Computed values

PBEsol ΔSCF on r2SCAN+rVV10 geometries gives a surface Si atom (bonded to 3 Si, and to Ta of the adsorbate; 0.2 Å below the adsorbate-free surface's top heavy atom) beside reacted Ta(NMe2)5 (split into C6H18N3Ta (on Si) and 2 × C2H6N (on Si)) on pristine p(2×2)-reconstructed Si(100) with buckled dimers (coverage = 0.85/nm2) (remark: its lab check passed, but had no case like this; other products may be lower) a Si 2p3/2 binding energy (referenced to the vacuum level of the adsorbate-free surface, calibrated to one measured line) of 104.37 eV and a binding energy offset of the silicon 2p3/2 photoemission peak from the substrate's own peak of 0.03 eV.